Calculated properties

Zn₂Ag₁₀Ca (Fmmm, orthorhombic) was studied in DFT (r2SCAN), where its real part of the dielectric function at 633 nm equals -19 and its imaginary part of the dielectric constant at a wavelength of 633 nm equals 7.2.
Within DFT (r2SCAN), HfCo4Ga (F-43m) is found to have a real part of the dielectric function at 633 nm of -2.5 and an imaginary part of the dielectric constant at a wavelength of 633 nm of 33.
Within DFT (r2SCAN), CuNi₃Ca₂ (R3̄m, rhombohedral) is found to have a real part of the dielectric function at 633 nm of -8.2 and an imaginary part of the dielectric constant at a wavelength of 633 nm of 16.
ScYSb₂ (Pmmn, orthorhombic) was studied in r2SCAN+rVV10, where its real part of the dielectric function at 633 nm equals 7.8 and its imaginary part of the dielectric constant at a wavelength of 633 nm equals 14.
Within DFT (r2SCAN), In₂Ag₂La (I4/mmm, tetragonal) is found to have a real part of the dielectric function at 633 nm of -6.1 and an imaginary part of the dielectric constant at a wavelength of 633 nm of 14.
Pt2Ag3Au3 (Immm) was studied in DFT (r2SCAN), where its real part of the dielectric function at 633 nm equals -11 and its imaginary part of the dielectric constant at a wavelength of 633 nm equals 13.
Pd2PtCd (Cmmm) was studied in DFT (r2SCAN), where its real part of the dielectric function at 633 nm equals -11 and its imaginary part of the dielectric constant at a wavelength of 633 nm equals 17.
Within DFT (r2SCAN), Zn₆PtRhSr₂ (Fm3̄m, cubic) is found to have a real part of the dielectric function at 633 nm of 5.6 and an imaginary part of the dielectric constant at a wavelength of 633 nm of 9.1.
Within DFT (r2SCAN), RhFeZrSc (P4mm, tetragonal) is found to have a real part of the dielectric function at 633 nm of 1.1 and an imaginary part of the dielectric constant at a wavelength of 633 nm of 22.
Within DFT (r2SCAN), Cu₂Hf₄S (C2/m, monoclinic) is found to have a real part of the dielectric function at 633 nm of -0.79 and an imaginary part of the dielectric constant at a wavelength of 633 nm of 16.
Within DFT (r2SCAN), In₃Ag₂Y₂ (C2/m, monoclinic) is found to have a real part of the dielectric function at 633 nm of -4.3 and an imaginary part of the dielectric constant at a wavelength of 633 nm of 19.
InAg₂Ba (P6₃/mmc, hexagonal) was studied in DFT (r2SCAN), where its real part of the dielectric function at 633 nm equals -6.3 and its imaginary part of the dielectric constant at a wavelength of 633 nm equals 12.
Ga₃RhSr (I4mm, tetragonal) was studied in DFT (r2SCAN), where its real part of the dielectric function at 633 nm equals -15 and its imaginary part of the dielectric constant at a wavelength of 633 nm equals 13.
NbAuS₂ (P6̄m2, hexagonal) was studied in DFT (r2SCAN), where its real part of the dielectric function at 633 nm equals 9.3 and its imaginary part of the dielectric constant at a wavelength of 633 nm equals 15.
Au₆Mg₅Ge (Cmmm, orthorhombic) was studied in DFT (r2SCAN), where its real part of the dielectric function at 633 nm equals -24 and its imaginary part of the dielectric constant at a wavelength of 633 nm equals 19.
GaV₆Si (Pm3̄, cubic) was studied in DFT (r2SCAN), where its real part of the dielectric function at 633 nm equals 0.28 and its imaginary part of the dielectric constant at a wavelength of 633 nm equals 30.
Within DFT (r2SCAN), PtV₆Si (Pm3̄, cubic) is found to have a real part of the dielectric function at 633 nm of -15 and an imaginary part of the dielectric constant at a wavelength of 633 nm of 38.
Ta₃ZrMg₄N₈ (R3̄m, rhombohedral) was studied in DFT (r2SCAN), where its real part of the dielectric function at 633 nm equals 1.3 and its imaginary part of the dielectric constant at a wavelength of 633 nm equals 0.47.
Within DFT (r2SCAN), TiCrMn (Imma) is found to have a real part of the dielectric function at 633 nm of 2.0 and an imaginary part of the dielectric constant at a wavelength of 633 nm of 38.
Sn₆Rh₇Ca₄ (Im3̄m, cubic) was studied in DFT (r2SCAN), where its real part of the dielectric function at 633 nm equals -0.64 and its imaginary part of the dielectric constant at a wavelength of 633 nm equals 20.
Within DFT (r2SCAN), Ga₈Zn₃Ag₂ (Cmmm, orthorhombic) is found to have a real part of the dielectric function at 633 nm of -33 and an imaginary part of the dielectric constant at a wavelength of 633 nm of 26.
Within DFT (r2SCAN), AuPt₄Pd₂ (C2/m, monoclinic) is found to have a real part of the dielectric function at 633 nm of -22 and an imaginary part of the dielectric constant at a wavelength of 633 nm of 20.
Within DFT (r2SCAN), CuMgBaGe₂ (I4̄m2, tetragonal) is found to have a real part of the dielectric function at 633 nm of 3.5 and an imaginary part of the dielectric constant at a wavelength of 633 nm of 14.
ScY₅Se₆ (C2/m, monoclinic) was studied in DFT (r2SCAN), where its real part of the dielectric function at 633 nm equals -5.1 and its imaginary part of the dielectric constant at a wavelength of 633 nm equals 2.5.